First-principles data

HSE12s predicts that a neutral vacant platinum site (10-fold site) in tetragonal La1 Pt3 Sn1 (P4mm) (30-atom cell) has a density of states N(E) averaged over approximately E<sub>F</sub> ± 0.4 eV of 0.380 states/eV per atom.
HSE06 predicts that In substituting for Zn in Sr3Pt7Zn2 (C2/m) (1 in 6) has a density of states N(E) averaged over approximately E<sub>F</sub> ± 0.4 eV of 0.352 states/eV per atom.